Calculated properties

When a (110)-oriented slab of Fe4 Ni1 Pt1 (approximately 8 Å thick, indexed in the unit cell of the ordered structure) is calculated with HSE, the density of states within about 0.2 eV of the Fermi level is 0.354 states/eV per atom, the spin polarisation near the Fermi level is -50.40 % and the largest spin moment on one atom is 3.387 μB.

When tetragonal Fe1 Na1 P1 (space group P4/nmm, No. 129) is calculated with HSEsol, the density of states within about 0.2 eV of the Fermi level is 0.233 states/eV per atom.

We ran SOGGA on the (100) surface of Y4Al2O (space group I4/mmm) (4.5 Å film) and found that its density of states within about 0.2 eV of the Fermi level is 0.904 states/eV per atom.

When a monoclinic Ga2 In3 Sn2(100) slab (space group C2/m, No. 12) (slab thickness = 5.1 Å) is calculated with r2SCAN+SOC, the density of states within about 0.2 eV of the Fermi level is 0.515 states/eV per atom.

We ran r²SCAN on Nb3WMo2 (space group Cmmm) and found that its density of states within about 0.2 eV of the Fermi level is 0.613 states/eV per atom.

We ran HSE on a tetragonal Al3 Cu1 Ru2(100) slab (space group P4/nmm, No. 129) (slab thickness = 6.3 Å) and found that its density of states within about 0.2 eV of the Fermi level is 0.346 states/eV per atom.

We ran MS-PBEl on an orthorhombic Mo5 Nb6 Ru1(001) slab (space group Immm, No. 71) (slab thickness = 20.3 Å) and found that its density of states within about 0.2 eV of the Fermi level is 0.692 states/eV per atom.

When the (100) surface of W2IrRh (space group I4/mmm) (5.8 Å film) is calculated with rMS-RPBEl, the density of states within about 0.2 eV of the Fermi level is 0.942 states/eV per atom.

We ran HSE03 on a (100) film of Nb4SiBi2 (about 10 Å thick (on the ordered crystal's own axes), with Ti for the outermost Nb) and found that its density of states within about 0.2 eV of the Fermi level is 0.625 states/eV per atom.

When Rh (rhodium) is calculated with DFT-LDA, the density of states within about 0.2 eV of the Fermi level is 1.310 states/eV per atom and the mean Fermi velocity is 6.082 10⁵ m/s.

When the (10-10) surface of Y6RuSb2 (space group P-62m) (14.1 Å film) is calculated with r²SCAN, the density of states within about 0.2 eV of the Fermi level is 0.893 states/eV per atom.

When a tetragonal Co1 Sc2 Si2(100) slab (space group P4/mbm, No. 127) (slab thickness = 9.1 Å) is calculated with GGA-PBEsol, the density of states within about 0.2 eV of the Fermi level is 0.778 states/eV per atom.